According to r2SCAN+rVV10, the etch step (*N)2SiF2 + HF(g) → (*N)SiF3 + *NH (HF breaking the Si-N back bond; once the site has reacted with 1 HF; the site also has a dative bond to *NH2) on β-Si3N4(0001) slab capped with 6.0 OH/nm² and 6.0 NH/nm² (1.50 nm² supercell) (remark: the surface is metastable, as it has a lower form; charges from the smooth valence density) has a Σq_Bader (gas-derived atoms, products adsorbed) of -0.38 e. According to r2SCAN+rVV10, the etch step (*O)2SiF2 + FNO(g) → (*O)SiF3 + *ONO (FNO breaking the Si-O back bond; once the site has reacted with 1 HF) on α-cristobalite SiO2(101) with 4.9 F per nm² (1.63 nm² cell) (remark: charges from the smooth valence density) has a Σq_Bader (gas-derived atoms, products adsorbed) of -0.47 e.